Calculated properties

Formula	Symmetry	Case	Method	Remark	Result
YSc4	I4/mmm	-	HISS	-	density of states within about 0.4 eV of the Fermi energy 1.378 states/eV per atom
CrRh2	P63/mmc	-	PET-OMat-S (machine-learned potential)	-	average volume per atom 13.3 Å^3/atom
MnCuGa	P-6m2, #187	(11-20) face, slab thickness = 4.1 Å	DFT (PBEsol)	-	density of states within about 0.2 eV of the Fermi energy 0.839 states/eV per atom; spin polarization around the Fermi energy -50.29 %; largest single-site spin moment (m_max) 3.325 Bohr magnetons
beta-selenium(IV) oxide	-	chromium substitutional on selenium (site 2 of 2), substitution level 1/8	r²SCAN-L	doubtful: it includes the strain energy of another functional's geometry	substitutional energy -2.56 eV
Sc2RhGa3	P63/mmc, #194	(10-10) face, slab thickness = 4.5 Å	HSE12s	-	calculated band gap Eg 0.00 eV
Nb2IrPdSi2	Pmc21, #26	(010) face, slab thickness = 22.0 Å	DFT (PBEsol)	-	density of states within about 0.2 eV of the Fermi energy 0.657 states/eV per atom
In3Ga3Al2P8	Pmm2, #25	silicon substitutional on phosphorus (next to 1 Al, 1 Ga and 2 In), substitution level 1/16	DFT (r2SCAN)	-	calculated largest eigenvalue gap in the neighborhood of the Fermi level 1.221 eV; calculated energy gap between occupied and unoccupied states 0.000 eV
SnSeS	Pc	-	DFT-LDA	-	reciprocal of the direction-averaged inverse hole effective mass 0.502 m_0
CaPd2Sn	P63/mmc	neutral Ca interstitial, 32-atom cell, from the pure elements	DFT (r2SCAN)	-	defect formation enthalpy ΔHf 0.36 eV
Au2Ag3	Immm, #71	(010) face, slab thickness = 6.1 Å	MS-B86bl	doubtful: it includes the strain energy of another functional's geometry	surface energy per unit area 0.97 J m⁻²
La2Ni4AgP3	P-4m2, #115	neutral lanthanum-on-nickel antisite (site 1 of 3), 30-atom simulation cell	PBEsol+DMFT	-	largest persistent d-electron local moment in the paramagnet 0.053 Bohr magnetons; highest instantaneous on-site magnetic moment of the d electrons 1.000 Bohr magnetons
BaIn3Bi	I4mm, #107	(100) face, slab thickness = 7.3 Å	HISS	doubtful: it includes the strain energy of another functional's geometry	surface energy per unit area 0.39 J m⁻²
BaGeP2	I-42d, #122	-	DFT-LDA	-	calculated band gap Eg 0.40 eV
Ti6CuZn	P4/mmm, #123	neutral nitrogen at an interstitial site, pure-element reservoirs, 32-atom supercell	hybrid DFT (HSE06)	doubtful: it includes the strain energy of another functional's geometry	defect formation enthalpy ΔHf -2.79 eV
PaCl4	I41/amd	(001) surface, 11.2 Å film	DFT (PBEsol)	-	surface energy per unit area 0.14 J m⁻²
MgIn2	C2/c	(001) surface, 6.9 Å film	hybrid DFT (HSE06)	doubtful: it includes the strain energy of another functional's geometry	surface energy per unit area 0.64 J m⁻²
ZrBr2I2	P-1, #2	neutral missing zirconium atom, 30-atom simulation cell	r²SCAN+D3(BJ)	-	calculated largest eigenvalue gap in the neighborhood of the Fermi level 1.155 eV; calculated energy gap between occupied and unoccupied states 1.155 eV
β-ZrSi	Cmcm	Co substituting for Si, 1 in 12	DFT (r2SCAN)	-	density of states within about 0.4 eV of the Fermi energy 0.445 states/eV per atom
Ti5O2	-	(001) film, about 8 Å thick, with Hf for the outermost Ti	hybrid DFT (HSE06)	-	calculated band gap Eg 0.00 eV
Ta3NbMoS10	R3m	neutral S vacancy (site 6 of 10), 45-atom cell, from the pure elements	rVV10	-	defect formation enthalpy ΔHf 2.84 eV
Au3InSnBi	R3	neutral H interstitial, 24-atom cell, from the pure elements	PET-OMat-S (machine-learned potential)	-	defect formation enthalpy ΔHf 0.64 eV
CaPd2P2	P2/m, #10	neutral boron at an interstitial site, pure-element reservoirs, 30-atom supercell	optB88-vdW	doubtful: it includes the strain energy of another functional's geometry	defect formation enthalpy ΔHf 2.21 eV
Al2O3	C2/c	(010) surface, 11.5 Å film	hybrid DFT (HSE06)	-	ionisation energy 8.21 eV
TbIr2B2	Fddd, #70	(010) face, slab thickness = 4.6 Å	DFT (PBEsol)	-	surface energy per unit area 2.07 J m⁻²
Ca2Ta2NiPd11	I4/mmm	-	MACE-MPA-0 (machine-learned potential)	-	ΔHf -0.48 eV per atom
MgLaAu4Zn2	R-3m	(10-10) surface, 6.4 Å film	DFT (PBEsol)	-	calculated band gap Eg 0.00 eV
Ba2CaRuO6	Fm-3m, #225	(110) face, slab thickness = 11.7 Å	DFT (PBEsol)	not the ground state	total magnetic moment per atom 0.20 μ_B/atom
Ni5Si2	Cccm, #66	-	DFT (r2SCAN)	-	density of states within about 0.4 eV of the Fermi energy 0.571 states/eV per atom
NiBiO4	I41md	-	DFT (r2SCAN)	-	average volume per atom 11.6 Å^3/atom
LaNiO3	R-3c	Ru substituting for Ni, 25% Ru	DFT (r2SCAN)	doubtful	largest single-site spin moment (m_max) 1.767 Bohr magnetons
GaSF	Pnnm, #58	2D slab, 4-layer stack	HISS	-	effective mass of electrons 0.32 m_0
Ca4Se3	R-3m, #166	(10-11) face, slab thickness = 10.6 Å	hybrid DFT (HSE06)	doubtful: the cells may differ in a second way, such as a distortion that only some of them made, so their differences needn't come from the stated change	density of states within about 0.2 eV of the Fermi energy 0.180 states/eV per atom